r2SCAN+rVV10 run on K3OI(100) [Pm-3m]/CaO(100) [Fm-3m] interface finished: work of separation = 0.488 J/m², shortest distance across = 2.28 Å, interface dipole = -0.346 eV
r2SCAN+rVV10 run on Zr3O(0001) [R-3c]/Cu(111) [Fm-3m] interface, fit 2 finished: work of separation = 3.91 J/m², shortest distance across = 2.59 Å, contact potential = -0.600 eV